DFT results

[r2SCAN+rVV10] WCl5 on an a-InGaZnO4 surface with an OH density of 6.9 nm⁻², adsorbed without dissociation, 0.86/nm² (remark: one small patch, and a learned potential made the glass; the surface is metastable, as it has a lower form; a bond of the surface opens): surface distortion energy = 3.93 eV, energy cost of distorting the adsorbate from its free geometry to its adsorbed geometry = 1.63 eV, interaction energy of the strained adsorbate and surface in the distortion/interaction analysis = -8.88 eV, adsorption energy contribution from nonlocal vdW correlation = -0.59 eV, change in zero-point vibrational energy on adsorption = 0.02 eV, highest harmonic vibrational frequency of the adsorbate = 369 cm-1
[optB88-vdW//rev-vdW-DF2] H-transfer step from adsorbed IrH(CO)3 to the Ir(111) surface, IrH(CO)3* → Ir(CO)3* + H* (remark: the same calculation in rev-vdW-DF2 missed its lab check): forward activation barrier from the adsorbed reactant = 0.12 eV
[DFT (r2SCAN)] an extra Li atom in hydrogenated amorphous carbon (a-C:H) with 36% H, charge +1, Fermi level at mid-gap, mean over cells' lowest sites (remark: not checked against measurements; the glass is a bond-switching model): E_sol (ref. bulk Li) = -0.02 eV, solution energy referenced to the isolated Li atom = -1.59 eV
[rev-vdW-DF2] H2S adsorbed on bare RuAl(110), coverage 1.00 per nm², reacted: split into S (on Al and Ru) and 2 × H (on Ru), 2 S-H bonds opened (remark: the same calculation in r2SCAN+rVV10 missed its lab check; other products may be lower): energy change on reactive adsorption of the gas-phase molecule (negative if exothermic) = -3.45 eV
[DFT (r2SCAN)] interstitial C at the Si-terminated CoSi2(111)/Ru(0001) coincidence interface, 0.86 nm² of interface per solute atom, supercell with 7:13 surface cells, rotation angle 5.2°, in-plane strains in Ru of 2% and 2% (remark: this method missed its lab check; an idealized interface, with no sites tried inside the Ru; the conductor would break within itself first): change in Griffith work of interfacial separation per solute atom (Rice-Wang, negative if embrittling), solute on the ruthenium fracture surface = -0.63 eV, change in work of separation per unit area (solute on the Ru fracture surface) = -0.12 J/m²
[HSE06 + Boltzmann transport with a constant mean free path] PdSr2 (space group Pnma, orthorhombic), crystal structure from r2SCAN, cell edges b, a, c in order of increasing length (remark: not checked against measurements): three-axis-averaged transverse orbital Δρ/ρ(0) at Bℓ = 100 T nm (ℓ the mean free path) = 2.8 %, three-axis-averaged transverse orbital Δρ/ρ(0) at Bℓ = 1000 T nm (ℓ the mean free path) = 100 %, relative resistivity change from orbital motion in a longitudinal magnetic field, averaged over three axes at Bℓ = 100 T nm = 0.81 %, relative resistivity change from orbital motion in a longitudinal magnetic field, averaged over three axes at Bℓ = 1000 T nm = 13 %
[transition-state theory on PBE0-D3(BJ)] gas-phase reaction Rh(iPr-amd)3 + H2 → RhH(iPr-amd)2 + HiPr-amd, iPr-amd: N,N'-diisopropylacetamidinato (remark: not checked against measurements; oxidative addition wasn't searched): log10(k_obs/s⁻¹) under pseudo-first-order conditions, 100 Pa co-reactant, 200 °C = -9.8, log10(k_obs/s⁻¹) under pseudo-first-order conditions, 100 Pa co-reactant, 300 °C = -7.3, log10(k_obs/s⁻¹) under pseudo-first-order conditions, 100 Pa co-reactant, 400 °C = -5.6
[transition-state theory on HSE06-D3(BJ)//r2SCAN+rVV10] amorphous Al2O3 surface bearing 7.2 OH groups per nm², MoCl5 adsorbed on a full inhibitor layer of dichlorodimethylsilane (bound by SiMe2Cl2 + H* → SiC2H6Cl* + HCl; 3.6 per nm²), less one molecule per cell,, simulation cell cross-section 1.11 nm² (remark: not checked against measurements; one patch of a glass that a learned potential made; the slab has a lower form; with estimated vibrations): Arrhenius Ea for molecular desorption at 400 °C = 0.72 eV, log10 of the molecular desorption rate constant in s⁻¹ at 250 °C = 9.6, log10 of the molecular desorption rate constant in s⁻¹ at 400 °C = 11.2, log10 of the molecular desorption rate constant in s⁻¹ at 550 °C = 12.1